Computed values

Q: What does PBE0-D3(BJ)//ωB97X-D3(BJ) give for the gas-phase dissociative electron attachment e⁻ + SeMe(iPr) → Se(iPr)⁻ + CH3 (remark: not checked against measurements)?
A: The reaction threshold energy from thermochemistry at 0 K is 0.84 eV.

Q: What does r2SCAN-D4//ωB97X-D3(BJ) give for the gas-phase dissociative ionization e⁻ + MoOCl(NMe2) → MoCl(NMe2)⁺ + O + 2 e⁻ (remark: not checked against measurements; a ground state's spin is unsure)?
A: The reaction threshold energy from thermochemistry at 0 K is 13.43 eV.